Calculated properties

| formula | symmetry | functional | result |
|---|---|---|---|
| Pb2CeCrO6 | P21/c | r²SCAN+U | energy above hull 163 meV/atom; density 8.35 g/cm³ |
| Pd4Cu2B | C2/m | r²SCAN | nearest neighbours (Pd–B) 2.05 Å; nearest neighbours (Pd–Cu) 2.61 Å |
| hexagonal Ba2Sr3Ga5Sn | No. 187 | r²SCAN | permittivity at 633 nm (ε1) 3.4; permittivity at 633 nm (ε2) 18 |
| rhombohedral Cu3GaCr8Se16 | No. 160 | r²SCAN | bulk modulus 80 GPa |
| triclinic CuAuZn6 | No. 2 | r²SCAN | elastic constant (C24) -4.6 GPa; elastic constant (C25) 3.4 GPa; elastic constant (C26) -5.0 GPa; elastic constant (C34) -3.7 GPa; elastic constant (C35) -1.6 GPa; elastic constant (C36) 5.2 GPa |
| orthorhombic calcium manganate | No. 74 | r²SCAN | mean spins with what they induce (Mn) 2.91 μB |
| monoclinic Ba2Pd6GaSi | No. 12 | r²SCAN | plasma frequency 2.99 eV; rms Fermi velocity 4.39 ×10⁵ m/s; resistivity times mean free path 27.4 ×10⁻¹⁶ Ω m²; lowest plasma frequency 2.67 eV; highest plasma frequency 3.28 eV; resistivity times mean free path along best axis 22.8 ×10⁻¹⁶ Ω m² |
| trigonal Sr3MgSb2O9 | No. 164 | r²SCAN | gap slope with pressure 63.3 meV/GPa; calculated gap slope with log volume -9.18 eV; calculated least direct gap slope with log volume -9.24 eV; hydrostatic bulk modulus 145 GPa |
| tetragonal La2Ni3AuSi4 | No. 115 | r²SCAN | interband ε2 (3 eV) 11; interband ε2 (5 eV) 10 |
| orthorhombic Pt2Cu5Zn | No. 55 | r²SCAN | volume 12.7 Å³/atom |
| tetragonal MoCr2Rh5 | No. 139 | r²SCAN | net magnetic moment 0.00 μB/atom |
| rhombohedral Y2Ag15Zn2 | No. 166 | r²SCAN | nearest neighbours (Ag–Ag) 2.72 Å; nearest neighbours (Zn–Zn) 2.78 Å; nearest neighbours (Y–Ag) 3.30 Å |